Simulation summary

SCAN+rVV10 run on CuAu-ordered GaAlAs2 (space group P-4m2), at 4 GPa finished: V/N = 21.6 A^3/atom
optB86b-vdW run on intermetallic Ni2PtAl3 (space group No. 65) finished: heat of formation = -0.75 eV/atom
DFT-LDA run on Pt3Ni2In (space group P4/mmm) finished: total magnetic moment per atom = 0.00 Bohr magnetons per atom
sX-LDA run on PNO (space group P-4) finished: computed energy band gap = 5.64 eV
DD-RSH-CAM run on KCuCl2 (space group I-42d) finished: computed energy band gap = 5.30 eV
r2SCAN meta-GGA run on Ba2Au2Sn (space group Immm), +3% biaxial strain in the (100) plane finished: wavenumber of the lowest-lying optical phonon at the Brillouin zone centre (negative if imaginary) = 49.38 cm^-1
r2SCAN meta-GGA run on Cs3NbSe3Te (space group R3m) finished: one-third of the trace of the high-frequency dielectric tensor = 3.984, polarization-averaged long-wavelength refractive index = 1.996, birefringence (n_e − n_o) = 0.029
GGA-PBEsol run on intermetallic HfLu2Au (space group No. 123) finished: DOS within ~0.2 eV of E_F = 0.796 states/eV per atom, avg. Fermi velocity v_F = 3.614 10⁵ m/s, G_H = 43.63 GPa, Young's modulus (Voigt–Reuss–Hill average) = 112.2 GPa, single-crystal elastic constant C11 = 146.0 GPa, single-crystal elastic constant C12 = 43.69 GPa
Hartree-Fock+SOC run on WRb3O3F3 (space group No. 146), on the lattice of K3WO3F3 finished: computed min. direct gap = 14.71 eV
r2SCAN meta-GGA run on intermetallic CaY3Pt4Zn2 (space group No. 5), on the lattice of CaY3Pt4Cd2 finished: mean nearest-neighbour distance = 2.788 angstrom, average of the 4 shortest interatomic distances from the Zn site = 2.732 angstrom
r2SCAN meta-GGA run on ordered WSi1.75Ge0.25 (space group No. 44) finished: V/N = 13.6 A^3/atom
r2SCAN meta-GGA run on Ga5N4P (space group No. 44) finished: V/N = 12.8 A^3/atom
HSE06 hybrid DFT run on intermetallic NiRh2Zn3 (space group No. 123) finished: computed energy band gap = 0.00 eV
r2SCAN meta-GGA run on ZrS2 (space group Fd-3m) finished: G_H = 30.03 GPa, Young's modulus (Voigt–Reuss–Hill average) = 73.52 GPa, single-crystal elastic constant C11 = 72.52 GPa, single-crystal elastic constant C12 = 30.33 GPa, single-crystal elastic constant C44 = 38.05 GPa, maximum zone-centre vibrational frequency of the computational cell = 330.7 cm^-1
GGA-PBEsol run on HfSi2 (space group P6422), on the lattice of TaSi2 finished: electrical resistivity at 300 K = 12.5 μΩ cm [experimental value: unstrained HfSi2 (Cmcm): resistivity 62 μΩ cm (bulk cast sputtering target)]
r2SCAN meta-GGA run on Pb4MgSe3S2 (space group No. 71) finished: V/N = 26.6 A^3/atom